Computed values

gaseous La(iPrCp)2, name: bis(isopropylcyclopentadienyl)lanthanum | PBE0-D3(BJ)//ωB97X-D3(BJ) (remark: not checked against measurements) | vertical ionization energy 4.42 eV | adiabatic ionization energy (the cation is rearranged) 4.14 eV
the reaction cyclo[C(CHCH)CHCHCHCH]* + O* → cyclo[C(CHC)CHCHCHCH]* + OH* on Rh(111) | r2SCAN+rVV10//rev-vdW-DF2 (remark: not checked against measurements; the slab's lower magnetic state isn't used) | reaction energy (each species adsorbed separately) 0.24 eV
Cu(dmap) adsorbed on Al-terminated θ-CuAl2(001), dmap: 1-dimethylamino-2-propoxide | RPBE//rev-vdW-DF2 (remark: the same calculation in rev-vdW-DF2 missed its lab check) | formation energy (against Cu(s), CH4(g), H2O(g), NH3(g) and H2(g)) 4.87 eV
hydroxylated α-Al₂O₃(0001) termination with 15.3 μ-OH/nm², surface O atom (bonded to 2 Al, and to Ta of the adsorbate; level with the adsorbate-free surface's top heavy atom) beside the adsorbed product of the step O-H* + TaCl5 → O-TaCl4* + HCl, surface coverage 0.73 nm⁻² | r2SCAN on r2SCAN+rVV10 geometries (remark: the product may have lower forms) | Bader charge of O (ground state) -1.34 e | Bader charge of O (with the core hole, counting its charge) -0.83 e
monoclinic AlAu [P2₁/m], Auᵢ center, β = 92° | PBEsol + transition-state theory with r2SCAN vibrations (remark: the same calculation in r2SCAN missed its lab check on diffusion in compounds) | log10 of the defect's own diffusion coefficient in cm²/s at 300 °C (along b) -6.8
zinc-blende indium(III) phosphide, Sb_In center, neutral charge state | DFT-r2SCAN | on-site force constant of Sb (in any direction) 7.5 eV/Å²
amorphous oxide with a metal composition of In:Ga:Zn = 1:1:2, O atom (neighbours Ga at 1.85 Å (which has 4 O), Zn at 1.89 Å (4 O), In at 2.10 Å (4 O); 3.13 Å from the defect) at an O vacancy (charge +1; the missing O was bonded to 1 In, 1 Ga and 1 Zn; nearest metals Ga at 1.6 Å, In at 2.0 Å, Zn at 2.4 Å, Zn at 3.2 Å and Zn at 3.3 Å) | HSE06 on r2SCAN geometries (remark: a learned potential made the glass; this form is never the stable one in HSE06) | net s spin on the atom (in its PAW sphere) 0.005 electrons | net p spin on the atom (in its PAW sphere) 0.044 electrons
O vacancy at the 180° domain boundary on the (100) plane in polar Pca2₁ Hf₀.₅Zr₀.₅O₂, with the tetragonal pattern reversed and the polar layers in register, cations ordered in planes that alternate along c, charge +2, defect at (0.25, 0.75, 0.25) of the non-polar parent's cell, 3-fold O site, one defect per 51 Å² of wall, wall moving with oxygen crossing the cation plane | r2SCAN on r2SCAN+rVV10 geometries (remark: not checked against measurements) | barrier for the same area of wall without the defect 0.105 eV
the gas-phase dissociative ionization e⁻ + SnBrI2 → SnBrI + I⁺ + 2 e⁻ | ωB97M-V//ωB97X-D3(BJ) (remark: not checked against measurements) | thermochemical threshold energy at 0 K 11.21 eV
clean (110) facet of W, tricarbonyl(cycloheptatriene)molybdenum adsorbed on a full inhibitor layer of bis(dimethylamino)dimethylsilane (bound by SiMe2(NMe2)2 → SiC4H12N* + C2H6N*; 1.3 per nm²), less one molecule per cell,, lateral cell area: 1.48 nm² | transition-state theory on optB88-vdW//r2SCAN+rVV10 (remark: not checked against measurements; the adsorbed molecule has taken so much charge that it has all but reacted; with estimated vibrations) | Arrhenius activation energy of molecular desorption (250 °C) 4.56 eV | log10 of the rate constant of molecular desorption in s⁻¹ (150 °C) -32.8 | log10 of the rate constant of molecular desorption in s⁻¹ (250 °C) -22.3 | log10 of the rate constant of molecular desorption in s⁻¹ (350 °C) -15.3
3.4 F atoms per nm² between two CsCl-type NiAl(110) crystals, sequence from the lowest layer up, close-packed atomic rows parallel to each other | RPBE (remark: the same calculation in r2SCAN missed its lab check; an idealized interface; the parted faces rebuild) | work of separation (at the weakest cut) 2.27 J/m²
Pt(111) with an adlayer of B atoms, simulation cell of 1.29 nm² in the surface plane | RPBE//rev-vdW-DF2 (remark: the surface itself rearranges; may be far too high, as forms that rebuild the surface were set aside) | mean formation energy per adsorbate (7.0 per nm², against BH3(g) and H2(g)) -1.50 eV | mean formation energy per adsorbate (9.3 per nm², against BH3(g) and H2(g)) -1.42 eV | mean formation energy per adsorbate (14.8 per nm², against BH3(g) and H2(g)) -1.09 eV | mean formation energy per adsorbate (21.8 per nm², against BH3(g) and H2(g)) -0.87 eV | mean formation energy per adsorbate (23.3 per nm², against BH3(g) and H2(g)) -0.78 eV
Ga₂O₃ (amorphous), O atom (neighbours Ga at 1.85 Å (which has 4 O), Ga at 1.85 Å (4 O), Ga at 2.25 Å (5 O)), quenched structure 1, no defects, broadening of 1 eV, energy axis shifted so the ZnO peak matches experiment | r2SCAN with a full core hole (remark: such values missed their lab check; a learned potential made the glass) | onset of the O K-edge absorption (where the cross-section reaches 0.25 Mb) 532.40 eV | centroid of the O K-edge absorption (over 528 to 548 eV) 538.40 eV | peak energy of the O K-edge absorption (1st of 3 peaks) 533.6 eV | peak energy of the O K-edge absorption (2nd of 3 peaks) 537.9 eV | peak energy of the O K-edge absorption (3rd of 3 peaks) 544.5 eV
Ta_4 on TiN(111) whose next N layer is fully replaced by O | r2SCAN+rVV10 (remark: an idealized termination; this method missed its lab check; reactions weren't searched for, so a lower one may exist) | energy of a form that breaks surface bonds, relative to the lowest intact form -4.51 eV
gaseous SiH3(OCH2CF3), name: (2,2,2-trifluoroethoxy)silane | r2SCAN-D4//ωB97X-D3(BJ) (remark: not checked against measurements; the ion is at best metastable) | adiabatic electron affinity -0.44 eV | anion vertical detachment energy 1.31 eV
180° ferroelectric domain wall parallel to (010) in the polar orthorhombic (Pca2_1) phase of HfO₂, Pbca-like wall (tetragonal pattern reversed, polar layers in register), +1% biaxial strain across the polar axis | r2SCAN+rVV10 (remark: not checked against measurements) | wall energy -16.8 mJ/m² | barrier for the whole wall to move one step (with oxygen staying in its cation tetrahedron) 664.1 mJ/m² | field that removes the barrier for the whole wall to move at 0 K (with oxygen staying in its cation tetrahedron) 46 MV/cm | change in polarization across the wall (with oxygen staying in its cation tetrahedron) 101.3 μC/cm² | expansion across the wall -3 pm